Compound, Space group, Case, Method, Remark, Result
formation of Ir(CO)4 and NH3 from IrH(CO)4 and NH2 via gas-phase abstraction, -, -, r2SCAN-D4//ωB97X-D3(BJ), the same calculation in ωB97M-V missed its lab check on activation energies; strong spin-orbit coupling is left out, activation enthalpy at 298 K relative to the separated reactants on the doublet surface -10.7 kJ/mol
bare Co(0001), -, "C atom (bonded to H and 2 C, and to 2 Co of the surface; one of 2 alike) of intact adsorbed thiophene, coverage 1.19 per nm²", PBEsol ΔSCF on r2SCAN+rVV10 geometries, "its lab check passed, but had no case like this; at best metastable, as a reacted form is lower", BE(C 1s) relative to the Fermi edge with single-line experimental calibration 284.72 eV
4H-SiC, P63mc, "Mg on Si's site next to interstitial C, on the quasi-cubic site of Si, net spin 1 μB at charge +1 and 0 μB at charge 0, in a metastable form at charge 0", DFT-HSE06, it has rearranged away from the named sites; such energies were too low in their lab check, "Eem for electron capture at q = +1 (vertical, if radiative) 1.34 eV; vertical photoionisation energy for electron release from charge state 0 2.73 eV; vertical emission energy for recombination of a valence band hole with the defect in charge state 0 0.41 eV; E_abs for hole photoemission to the valence band from q = +1 (vertical) 1.80 eV"
polar orthorhombic (Pca21) HfO2 with Si on 3.12% of the cation sites and Ce on 3.12% of the cation sites, -, "stress-free, one quasi-random Hf30SiCeO64 cell, uniform polarization reversal through the tetragonal structure", DFT-PBEsol, not checked against measurements; the tetragonal structure is distorted, ferroelectric switching barrier 41.1 meV per formula unit; end-point energy difference of the switching path (final minus initial) at fixed dopant arrangement -5.8 meV per formula unit; Psp (half the switching charge along c) 49.1 μC cm⁻²